DFT results

Calculations on a C atom (bonded to O and Co; C-O 1.14 Å, C-Co 1.73 Å) of intact adsorbed CoCp(CO)2 on fluorinated m-HfO<sub>2</sub>(-111) at a coverage of 18.3 F atoms nm⁻² (adsorbate coverage of 0.76 per nm²) with r2SCAN ΔSCF on r2SCAN+rVV10 geometries (remark: not checked against measurements; the surface is metastable, as it has a lower form; a bond of the surface opens) yield a core-level C 1s binding-energy shift (relative to C bonded to O and Co in gaseous CoCp(CO)2) of 0.39 eV, an initial-state part of the C 1s shift (relative to C bonded to O and Co in gaseous CoCp(CO)2) of 1.19 eV and a final-state (screening) part of the C 1s shift (relative to C bonded to O and Co in gaseous CoCp(CO)2) of -0.80 eV.

With finite-field PBEsol, we obtain for those unreacted Ge-H bonds that were held in place (4 per cell) around the step Ge-H* + Hf(NMe2)4 → Ge-Hf(NMe2)3* + HNMe2 on H-passivated Ge(111) surface with one H bonded to each top-layer Ge (1.2 nm² per periodic cell) (remark: not checked against measurements; each bond is taken as a local mode) a total IR absorption intensity of these bonds' stretches in the step's initial state (E-field along the surface normal) of 95 km/mol.

With ωB97M-V/SMD//B3LYP-D4, we obtain for water attack on cluster-modeled In<sub>2</sub>O<sub>3</sub> (In(OH)<sub>2</sub>(H<sub>2</sub>O)-OIn(OH)<sub>2</sub>(H<sub>2</sub>O)) with In-O bond rupture in aqueous solution (pure-water hydrolysis, 3 explicit water molecules added) (remark: this method missed its lab check; includes the metal's uptake of water; the metal may hold too few waters; forms with a further bridge, which can be much lower, were left out) an electronic barrier to In–O bond scission measured from the separated reactants of -77.9 kJ/mol and an E<sub>elec</sub>(PC) rel. to isolated reactants of -79.9 kJ/mol.

Calculations on an O vacancy near the interface between amorphous SiO<sub>2</sub> and monolayer MoS<sub>2</sub>, SiO<sub>2</sub> on top (site in the amorphous SiO<sub>2</sub> film, 6.5 Å off interface 2, CN = 2 (Si)) with TASK (remark: one site in one model; a nearby site is lower; a lower state of another sort isn't counted; includes a wider rearrangement of the stack; not converged with the cell's size; the same calculation in HSE06 missed its lab check) yield a disproportionation energy U_eff for 2 D^q → D^(q+1) + D^(q−1), q = +1 of -2.17 eV.